Computed values

| compound | functional | remark | result |
|---|---|---|---|
| the reaction CH3NH* → CH2NH* + H* on Si/Ti-terminated C54-TiSi2(131) (axes a < b < c) | rev-vdW-DF2 | the barrier may be too low, as DFT didn't follow the whole path | carbon-hydrogen distance in the activated complex (bond being broken) 1.82 Å; ν_imag of the transition state (magnitude, slab frozen) 186 1/cm; Bader charge on the adsorbate in the transition state (net) -1.00 e; ZPE(TS) − ZPE(reactant state) -0.18 eV |
| NH₃* + I* -> NH₂* + HI* on N/Ti-terminated TiN (100) | harmonic transition-state theory on r²SCAN+rVV10//rev-vdW-DF2 | the same calculation in rev-vdW-DF2 missed its lab check on barriers | log10 of the reverse reaction rate per site in s⁻¹ at unit coverages and 300 °C 12.8 |